Simulation summary

At the rev-vdW-DF2 level, the reaction WHCl5* → WCl5* + H* on W(110) (remark: the saddle is mainly another motion than the bond's breaking) shows a breaking W-H bond distance at the TS of 1.83 Å, an imaginary frequency of the transition state (magnitude, rigid slab) of 250 cm^-1, a q_ads(TS), net Bader charge of -1.87 e and a ΔZPE‡ (forward) of -0.03 eV.